Simulation summary

Calculations on La2Pt (space group R-3m) with DFT (r2SCAN) yield a spread of SC gap Δ(k) over the FS, r2SCAN of 39 %, a coherence length ξ of the defect-free superconductor calculated with the r2SCAN functional of 157 nm, a clean-limit London penetration depth (r2SCAN) of 66 nm, a λ⟨ω²⟩ (r2SCAN) of 51 meV² and an ω_log of 6.7 meV.

Calculations on ordered Ba0.5Ca0.5Cd2 (space group P6/mmm) with DFT (r2SCAN) yield a spread of SC gap Δ(k) over the FS, r2SCAN of 69 %, a coherence length ξ of the defect-free superconductor calculated with the r2SCAN functional of 245 nm, a clean-limit London penetration depth (r2SCAN) of 69 nm, a λ⟨ω²⟩ of 54 meV² and a r2SCAN logarithmically averaged phonon energy ħω_log of 7.0 meV.

Calculations on cubic vanadium(IV) carbide with DFT (r2SCAN) yield a spread of SC gap Δ(k) over the FS, r2SCAN of 60 %, a coherence length ξ of the defect-free superconductor calculated with the r2SCAN functional of 18 nm, a clean-limit London penetration depth (r2SCAN) of 44 nm, a λ⟨ω²⟩ (r2SCAN) of 1402 meV² and a r2SCAN logarithmically averaged phonon energy ħω_log of 28.1 meV.

Calculations on Sc6Ni2N (space group P21/c) with DFT (r2SCAN) yield a spread of SC gap Δ(k) over the FS, r2SCAN of 42 %, a coherence length ξ of the defect-free superconductor calculated with the r2SCAN functional of 14 nm, a clean-limit London penetration depth (r2SCAN) of 139 nm, a λ⟨ω²⟩ of 323 meV² and a r2SCAN logarithmically averaged phonon energy ħω_log of 14.6 meV.

Calculations on ScHf2N3 (space group P-3m1) with DFT (r2SCAN) yield a spread of SC gap Δ(k) over the FS, r2SCAN of 55 %, a coherence length ξ of the defect-free superconductor calculated with the r2SCAN functional of 201 nm, a clean-limit London penetration depth (r2SCAN) of 35 nm, a λ⟨ω²⟩ (r2SCAN) of 1008 meV² and a r2SCAN logarithmically averaged phonon energy ħω_log of 29.8 meV.

With DFT (r2SCAN), we obtain for YPd3S4 (space group Pm-3n) a spread of SC gap Δ(k) over the FS, r2SCAN of 39 %, a coherence length ξ of the defect-free superconductor calculated with the r2SCAN functional of 105 nm, a clean-limit London penetration depth (r2SCAN) of 98 nm, a λ⟨ω²⟩ (r2SCAN) of 242 meV² and an ω_log of 13.2 meV.

Calculations on NaHg7 (space group Fm-3m) with DFT (r2SCAN) yield a spread of SC gap Δ(k) over the FS, r2SCAN of 33 %, a coherence length ξ of the defect-free superconductor calculated with the r2SCAN functional of 327 nm, a clean-limit London penetration depth (r2SCAN) of 61 nm, a λ⟨ω²⟩ (r2SCAN) of 16 meV² and a r2SCAN logarithmically averaged phonon energy ħω_log of 2.9 meV.